Computed values

rev-vdW-DF2 on r2SCAN+rVV10 geometries gives the reaction Si-O + H2S → Si-SH + H-O of one molecule with one Si-O bond in SiOCN glass (H atomic fraction 11%, model stoichiometry Si40O40N18C10H14) (search over bonds of this kind, lowest result) (remark: barely checked against measurements; the glass is a bond-switching model; probably about 0.2 eV too low, to judge by coupled cluster on molecules) a saddle-point energy (isolated molecule + pristine glass taken as zero) of 0.86 eV.

DD-PBE0 on HSE06 geometries predicts that a Ca-for-Ga substitution complexed with a Fe-for-Ga substitution in monoclinic Ga2O3 (charge +1, spin 3/2, on the Ga site with 6 O at a mean 2.00 Å and the Ga site with 6 O at a mean 2.00 Å, about C1 symmetry, nucleus: Fe with 6 O at 1.74 to 1.96 Å, part of the defect and with the most spin) (remark: the ground state is unsure) has a N↑ − N↓ in the atom's Voronoi cell of 2.838 electrons.

r2SCAN-D4//ωB97X-D3(BJ) gives the reaction of PtF6 with N2H4 to form Pt(NH2NH)F5 and HF in the gas phase (remark: the same calculation in ωB97M-V missed its lab check on transition metals' reaction enthalpies; a species has a lower, rearranged form; strong spin-orbit coupling is left out) an enthalpy of reaction at 298 K of -275.1 kJ mol⁻¹.

rev-vdW-DF2 predicts that an ordered monolayer of the phosphonic acid C12H27O3P (R-PO(OH)2 → RPO3H* + ½ H2, R = dodecyl) on clean NiAl(110) surface (molecules packed at 3.46 per nm², 2 to a cell) (remark: this kind of calculation missed its lab check; such changes were mostly too negative) has a ΔΦ of -1.70 eV.

DFT-PBEsol predicts that scandium and vanadium co-doped tetragonal-phase HfO2 (P42/nmc), at 6.25% and 6.25% of cation sites, respectively (cell and ions relaxed to zero stress, single Hf28Sc2V2O64 SQS cell) (remark: the same calculation in r2SCAN+rVV10 missed its lab check; the tetragonal cell is distorted, and is tetragonal only on average; the cell is held, and may deform if free) has an εr^S (static, mean) of 55.9, a lowest principal static κ at fixed strain of 22.9, a middle principal static relative permittivity at fixed strain of 46.6 and a greatest principal value of the static relative permittivity tensor at zero strain change of 98.3.

r2SCAN+rVV10//rev-vdW-DF2 gives MoO2Br2 adsorbed on Mo(110) precovered with 3.6 C2H5 per nm² (1.12 nm² cell) (remark: the same calculation in rev-vdW-DF2 missed its lab check on clean surfaces; the layer rearranges into a higher form than its reference, and a lower one may exist; it may split as it lands) an adsorption energy relative to that on the clean surface (positive = destabilized) of 0.68 eV.

harmonic transition-state theory on optB88-vdW//rev-vdW-DF2 gives the reaction MoOCl4* → MoOCl3* + Cl* on Si-terminated tetragonal MoSi2(112) precovered with 5.6 I per nm² (1.24 nm² cell) (remark: the same calculation in rev-vdW-DF2 missed its lab check on clean surfaces' barriers; the surface itself rearranges; the layer rearranges into a higher form than its reference, and a lower one may exist; the search may have missed a lower arrangement of the layer; may be too fast, as any rise to the separated fragments isn't counted) a log10 of the forward rate coefficient in s⁻¹ at 200 °C of 10.2, a log10 of the forward rate coefficient in s⁻¹ at 300 °C of 10.7 and a log10 of the forward rate coefficient in s⁻¹ at 400 °C of 11.0.

DFT-HSE06 predicts that an interfacial N dangling bond backed by three Ga, with F added, in SiO2 on the polar faces of GaN (1.1 Å from the SiO2/N-face GaN(000-1) interface (interface 2), on the GaN side) (remark: one site in one model; a lower structure may be missing; the passivant doesn't stay bonded at the defect; the defect moves or rebonds away from this site; this method missed its lab check) has a (-1/-2) charge transition level above the VBM of GaN of 2.28 eV.

HSE06 on r2SCAN geometries predicts that a Ga atom (bonded to 4 O; 3.20 Å from the defect) at an O vacancy (charge +2; the missing O was bonded to 2 Ga and 1 Zn; nearest metals Zn at 2.6 Å, Zn at 3.0 Å, Ga at 3.1 Å, Ga at 3.2 Å and Ga at 3.6 Å) in Ga-Zn-O in the amorphous phase (Ga:Zn at. ratio 2:1) (remark: such values missed their lab check; a learned potential made the glass) has a nuclear quadrupole coupling constant C_Q of ⁷¹Ga of 15.5 MHz.

ωB97M-V//r2SCAN+rVV10 predicts that Ti(OiPr)4 adsorbed on bare Si0.5Ge0.5(100), with buckled dimers (p(2×2)) (associative (non-dissociative) adsorption at 0.41 nm⁻²) (remark: the same calculation in r2SCAN+rVV10 missed its lab check; one random arrangement of the alloy) has an energy of adsorption, negative when adsorption is favorable of -2.93 eV.

DFT-HSE06 gives an Au-for-Ti substitution in tetragonal SrTiO3 [I4/mcm] (spin-polarized, total moment 0 μB at charge state -1 and 1 μB at charge state -2) (remark: one charge is never the lowest (negative U); depends on the cell's size; may include a distortion of the host itself; such energies were too low in their lab check) a vertical excitation energy from the defect level to the CBM, initial charge state -2 of 2.09 eV and a vertical emission energy for radiative hole capture at charge state -2 of 1.27 eV.

binary-encounter-Bethe (BEB) theory on G0W0 levels//ωB97X-D3(BJ) predicts that gaseous SiMe2(NEt2) (name: (diethylamido)dimethylsilicon) (remark: not checked against measurements) has a total ionisation cross section σ_ion for 50 eV electrons of 23.7 Å², a total ionisation cross section σ_ion for 70 eV electrons of 24.7 Å², a total ionisation cross section σ_ion for 100 eV electrons of 23.8 Å², a total ionisation cross section σ_ion for 200 eV electrons of 18.5 Å², a total ionisation cross section σ_ion for 500 eV electrons of 10.6 Å² and a total ionisation cross section σ_ion for 1000 eV electrons of 6.40 Å².